DFT results

Within r2SCAN molecular dynamics, the gallium recoil atom in ordered In0.5Ga0.5As (ZB with CuAu ordering, 4 As nearest neighbours, 144-atom cell, 0 K, PKA direction [-0.41 -1 -0.02], 41° off the nearest-neighbour bond, straight-line miss distance 1.3 Å at the As atom 4.7 Å ahead, single run at 24.8 eV) is found to have a PKA kinetic energy at t = 652.86 fs of 0.41 eV, a PKA kinetic energy at t = 975.36 fs of 0.19 eV and a PKA kinetic energy at t = 1462.86 fs of 0.15 eV. Within r2SCAN molecular dynamics, the boron recoil atom in BN (boron nitride) (hexagonal BN structure, bonded to 3 N, 192-atom cell at 0 K, at r2SCAN+rVV10's lattice, kicked about 3° off [0001], 88° from pointing at a bonded neighbour, on a line that passes 0.2 Å from the N atom 3.2 Å ahead, one trajectory after a recoil of 39.1 eV) is found to have a PKA kinetic energy at t = 2.13 fs of 36.81 eV, a PKA kinetic energy at t = 2.99 fs of 34.81 eV, a PKA kinetic energy at t = 4.76 fs of 30.21 eV, a PKA kinetic energy at t = 7.14 fs of 25.04 eV, a PKA kinetic energy at t = 10.31 fs of 8.84 eV and a PKA kinetic energy at t = 15.24 fs of 1.37 eV. The oxygen recoil atom in InGaZnO4 (IGZO) (layered Ga/Zn-ordered structure (b < a < c), PKA bonded to 2 Ga and 2 Zn, 182-atom supercell at 0 K, recoil along [0.54 1 0.46], 52° from aiming at a bonded neighbour, passing 1.1 Å from the In atom 4.6 Å ahead, one trajectory after a 14.3 eV recoil) was studied in r2SCAN molecular dynamics (remark: may be off, as a trajectory didn't conserve energy well), where its PKA kinetic energy at t = 312.66 fs equals 0.08 eV. Within r2SCAN molecular dynamics, the phosphorus recoil atom in InP (indium phosphide) (space group F-43m) (4-fold coordinated by In, 144 atoms in the cell, 0 K, knock-on direction ≈3° from [111] and 68° from an outward bond vector, In atom 4.4 Å ahead and 2.2 Å off that line, one run with recoil energy 9.09 eV) is found to have a PKA kinetic energy at t = 39.33 fs of 2.72 eV, a PKA kinetic energy at t = 62.14 fs of 0.56 eV, a PKA kinetic energy at t = 88.23 fs of 0.19 eV, a PKA kinetic energy at t = 129.97 fs of 0.17 eV, a PKA kinetic energy at t = 192.58 fs of 0.35 eV and a PKA kinetic energy at t = 291.71 fs of 0.07 eV. A recoiling Te atom in Sb2Te3 (tetradymite structure, bonded to 3 Sb, 140-atom cell at 0 K, at r2SCAN+rVV10's lattice, kicked about 3° off the line of one of its bonds, towards that neighbour, 3° from pointing at a bonded neighbour, 53° from the c axis, on a line that passes 0.2 Å from the Sb atom 3.0 Å ahead, one trajectory after a recoil of 35.7 eV) was studied in r2SCAN molecular dynamics, where its PKA kinetic energy at t = 77.41 fs equals 0.64 eV, its PKA kinetic energy at t = 116.74 fs equals 0.53 eV, its PKA kinetic energy at t = 174.71 fs equals 0.73 eV, its PKA kinetic energy at t = 260.64 fs equals 0.48 eV, its PKA kinetic energy at t = 394.69 fs equals 0.20 eV and its PKA kinetic energy at t = 589.69 fs equals 0.19 eV. Within r2SCAN molecular dynamics, the antimony recoil atom in AlSb (aluminum antimonide) (space group F-43m) (PKA coordinated by 4 Al, 144-atom supercell, 0 K, recoil direction [0.32 -0.48 1], 26° from the direction to a bonded neighbor, impact parameter 1.2 Å with the Al atom 2.4 Å ahead, single trajectory, PKA energy 14.3 eV) is found to have a PKA kinetic energy at t = 76.36 fs of 2.58 eV, a PKA kinetic energy at t = 117.1 fs of 1.38 eV, a PKA kinetic energy at t = 170.67 fs of 0.17 eV, a PKA kinetic energy at t = 258.32 fs of 0.35 eV, a PKA kinetic energy at t = 384.94 fs of 1.23 eV and a PKA kinetic energy at t = 576.07 fs of 0.79 eV. The oxygen recoil atom in Si2N2O (disilicon dinitride oxide) (sinoite-type, c < b < a setting, 2-coordinated by Si, 200-atom cell, T = 0 K, PKA direction ~3° from [010], 74° from the closest bond direction, passing 1.6 Å from the Si atom 0.4 Å ahead, one run, E_PKA = 18.8 eV) was studied in r2SCAN molecular dynamics, where its PKA kinetic energy at t = 2.99 fs equals 18.17 eV, its PKA kinetic energy at t = 3.74 fs equals 17.85 eV, its PKA kinetic energy at t = 6 fs equals 16.43 eV, its PKA kinetic energy at t = 8.33 fs equals 14.13 eV, its PKA kinetic energy at t = 12.53 fs equals 9.32 eV and its PKA kinetic energy at t = 18.79 fs equals 5.66 eV.